Computed values

monoclinic CdPbSi2O7 in C2 by HSE06@PBE => computed energy band gap 2.84 eV
Ta2WCN2 in Pm, -2.4% biaxial strain in the (010) plane by DFT (LDA) => computed energy band gap 0.00 eV
tetragonal WRu in P4/mmm, on the lattice of NbRu by RPBE => computed energy band gap 0.00 eV; vs lab value: unstrained WRu (phase not stated): band gap 0 eV (a metal, no gap)
monoclinic Cd3MgSn2O8 in Pm by MS2 => computed energy band gap 1.15 eV
tetragonal Ca2TiGeN4 in I-4 by DFT (LDA) => computed energy band gap 2.74 eV
rhombohedral InSc3O6 in R3 by DFT (LDA) => computed energy band gap 3.92 eV
KLaTi2O6 in Amm2, +1.2% shear strain between [001] and [100] by DFT-PBE => computed energy band gap 2.11 eV
tetragonal B12PbGe in P4/mmm by DFT-HSE06 => computed energy band gap 0.97 eV
tetragonal Ba2Co2OS2F2 in I4/mmm by RPBE => computed energy band gap 0.00 eV
BiInO3 in Pnma by DFT-r2SCAN => computed energy band gap 2.83 eV
trigonal GaAlN2 in P3m1, +2% biaxial strain in the (0001) plane, other dimensions held by DFT-PBEsol => computed energy band gap 2.54 eV
trigonal AlBN2 in P3m1 by GW (G0W0@PBE) => computed energy band gap 5.58 eV
hexagonal NbWS2Se2 in P-6m2, +3% biaxial strain in the (0001) plane, other dimensions held by rev-vdW-DF2 => computed energy band gap 0.00 eV
hexagonal GaNbC2 in P6_3mc by DFT-PBE => computed energy band gap 0.26 eV
tetragonal Ba2ScNbO6 in P4/mmm by revPBE => computed energy band gap 0.59 eV
cubic Cu3HgC in Pm-3m, +2.4% biaxial strain in the (001) plane, other dimensions held by DFT-PBE => computed energy band gap 0.00 eV